Q: What does transition-state theory on optB88-vdW//r2SCAN+rVV10 give for the reaction MoO2(acac)2 → MoO2(acac)* + acac* (MoO2(acac)2 = bis(acetylacetonato)dioxomolybdenum) on amorphous TiO2 with 4.1 OH per nm² (1.46 nm² cell, gas at 10 Pa) (remark: r2SCAN+rVV10 missed its lab check on sticking probabilities; a higher saddle may lie on the way; a lower, reacted state exists; an unconfirmed saddle; an upper limit; one patch of a glass that a learned potential made)?
A: The Arrhenius activation energy of the reaction from the adsorbed state (250 °C) is 0.62 eV, the log10 of the rate constant of the reaction from the adsorbed state in s⁻¹ (250 °C) is 6.1, the log10 of the reverse rate constant in s⁻¹ (250 °C) is 4.5 and the log10 of the forward rate per site in s⁻¹, ignoring the reverse reaction (250 °C) is 4.1.

Task: estimate the DFT (PBEsol) result for an isolated Cu adatom on a 1T-PtSe₂ monolayer (remark: the same calculation in r2SCAN+rVV10 missed its lab check on barriers).
Answer: hopping diffusion barrier in the easiest direction 0.159 eV

Task: estimate the transition-state theory on optB88-vdW//r2SCAN+rVV10 result for the reaction HfCl4 → HfCl3* + Cl* on clean TiSi₂(001) with the C54 structure (1.57 nm² cell, gas at 10 Pa) (remark: r2SCAN+rVV10 missed its lab check on sticking probabilities; an unconfirmed saddle; other bonds change too; the saddle may be that of another motion; the slab has a lower form; with estimated vibrations).
Answer: Arrhenius activation energy of the reaction from the adsorbed state (250 °C) 0.13 eV, log10 of the rate constant of the reaction from the adsorbed state in s⁻¹ (250 °C) 12.3 and log10 of the forward rate per site in s⁻¹, ignoring the reverse reaction (250 °C) 4.1

Task: estimate the HSE06-D3(BJ)//r2SCAN+rVV10 result for the reaction O-H* + Ru(EtCp)2 → O-Ru(EtCp)* + EtCpH (Ru(EtCp)2 = bis(ethylcyclopentadienyl)ruthenium) at a full inhibitor layer of trimethoxy(propyl)silane (bound by Si(nPr)(OMe)3 + H* → SiC5H13O2* + CH4O; 2.0 per nm²) on a-WO₃ with 4.1 OH/nm² (W native oxide model) (1.46 nm² cell) (remark: not checked against measurements; a surface atom is drawn up, over an unknown barrier; one patch of a glass that a learned potential made).
Answer: reaction energy (from the separated reactants to the adsorbed products) 2.21 eV and reaction energy (from the separated reactants to the separated products) 2.25 eV

Q: What does PBEsol on HSE06 geometries give for the hafnium vacancy in HfO₄Zr (#7) (polar orthorhombic phase, Hf and Zr in alternate (001) planes, charge -3, spin 1/2, about C1 symmetry, nucleus: Zr with 7 O at 2.00 to 2.31 Å, 2.14 Å from the atom with the most spin) (remark: this charge is never the stable one; the isotropic part lacks core polarization)?
A: The axial ⁹¹Zr hyperfine coupling b (A∥ = a + 2b) is -0.82 MHz.

Task: estimate the rev-vdW-DF2 result for the reaction Ni(Me-amd)2(g) → Ni(s) + HMe-amd(g) + CH3NC(CH3)NCH2(g) (HMe-amd: N,N'-dimethylacetamidine, Me-amd: N,N'-dimethylacetamidinate) (remark: this method missed its lab check, putting depositions too far uphill).
Answer: electronic reaction energy 0.25 eV, reaction free energy with each gas at 1 bar (200 °C) -0.57 eV, reaction free energy with each gas at 1 bar (300 °C) -0.73 eV and reaction free energy with each gas at 1 bar (400 °C) -0.89 eV

Q: What does r2SCAN+rVV10 give for the antipolar Pbca phase of HfO₂ with Mg substituted on 6.25% of the cation sites and 3.12% of the O sites vacant for charge compensation (stress-free, one quasi-random Hf30Mg2O62 cell)?
A: The volume per cation site is 32.81 Å³.

Q: What does ωB97M-V/SMD//B3LYP-D4 with 12 explicit outer waters give for [Zr(C₁₀H₁₂N₂O₈)(H₂O)₂] (solvent: water) (dodecahedral, singlet, ligand bound by 2 amine N and 4 carboxyl O; ligand, in any protonation state: ethylenediaminetetraacetate)?
A: The total intrinsic atomic orbital charge on the outer waters is -0.11 e.

Q: What does DFT-LDA give for AlN (wurtzite), In content 4.17% and Y content 4.17% of cation sites (stress-free, one quasi-random Al44In2Y2N48 cell) (remark: the same calculation in r2SCAN+rVV10 missed its lab check)?
A: The optical permittivity perpendicular to c is 4.72 and the optical permittivity along c is 4.91.

Q: What does transition-state theory on rev-vdW-DF2//r2SCAN+rVV10 give for the reaction OH* + Hhfac → hfac* + H2O (Hhfac = hexafluoroacetylacetone (enol)) on methylated a-SiO₂ slab modeling SiOCH, bearing 2.8 Si-CH₃ groups and 1.4 OH groups per nm² (1.45 nm² cell, gas at 10 Pa) (remark: this method missed its lab check on sticking probabilities; one patch of a glass that a learned potential made; the slab may have a lower form)?
A: The Arrhenius activation energy of the reaction from the adsorbed state (250 °C) is 1.19 eV, the log10 of the rate constant of the reaction from the adsorbed state in s⁻¹ (250 °C) is 1.1, the log10 of the reverse rate constant in s⁻¹ (250 °C) is 7.4 and the log10 of the reaction probability per collision (250 °C) is -11.1.

Q: What does PBE0-D3(BJ)//ωB97X-D3(BJ) give for gas-phase NbOF fragmenting into NbO and atomic fluorine (remark: not checked against measurements)?
A: The bond dissociation energy at 0 K is 5.63 eV.

Task: estimate the RPBE//r2SCAN+rVV10 result for the etch reaction FeCl2(s) + H2(g) → FeHCl(g) + HCl(g) of bulk FeCl2 (C2/m) (remark: only r2SCAN+rVV10 has a lab check's verdict).
Answer: overall reaction energy per atom removed 2.34 eV

Q: What does rev-vdW-DF2 give for Ti(cyclo[CCHCHCHCHCH]) adsorbed on Al-terminated γ-TiAl(110) (remark: this method missed its lab check)?
A: The formation energy (against Ti(s), CH4(g) and H2(g)) is 5.45 eV.

Task: estimate the r2SCAN on HSE06 geometries result for Cl on N's site in wurtzite AlN (P63mc) (charge -1, spin 1/2, about Cs symmetry, nucleus: N with 4 Al at 1.87 to 1.92 Å, 3.65 Å from the atom with the most spin, mean of 2 alike).
Answer: quadrupole coupling eQVzz/h of ¹⁴N 0.29 MHz and net spin on the atom (in its Voronoi cell) 0.034 electrons

Task: estimate the r2SCAN-D4/SMD//B3LYP-D4 with 12 explicit outer waters result for the ionization equilibrium [Ge(OH)₄] + H₂O ⇌ H⁺ + [Ge(OH)₅]⁻ in water (remark: the same calculation in ωB97M-V/SMD missed its lab check; the method's mean absolute error on like measurements is 2.6 log units).
Answer: pKa at 25 °C 6.7

Task: estimate the RPBE//rev-vdW-DF2 result for Ni(acac)2 adsorbed on Ni/Si-terminated NiSi(111) precovered with 1.3 acac per nm² (1.54 nm² cell, acac: acetylacetonate) (remark: the same calculation in rev-vdW-DF2 missed its lab check on clean surfaces).
Answer: adsorption energy (negative if bound) 0.88 eV